DFT results

HfNbO4 in I-4m2, No. 119, external pressure of 4 GPa | HSE06 hybrid DFT | D(E) averaged from about 0.2 eV below to about 0.2 eV above EF 0.434 states/eV per atom
Mg6ZrO8 in Fm-3m, No. 225 | DFT (PBEsol) | lowest zone-center optical phonon frequency (negative if imaginary) 158.8 cm-1 | one-third of the trace of the high-frequency dielectric tensor 3.395 | n∞ (orientational average) 1.843 | birefringence (ne − no) 0.000
BaZnOSe in Cmcm, No. 63 | AM05 | lowest zone-center optical phonon frequency (negative if imaginary) 60.88 cm-1
Al4GeO8 in C2/m, No. 12, uniaxial [100] strain of +1% | r2SCAN meta-GGA | static εr 8.3